First-principles data

Formula, Symmetry, Theory, States at the Fermi level per eV per atom of its element (V 3d), States at the Fermi level per eV per atom of its element (Ni 3d), States at the Fermi level per eV per atom of its element (Zn 3d)
tetragonal VNiZn2, "P4/mmm, No. 123", r²SCAN, 0.42, 0.31, 0.006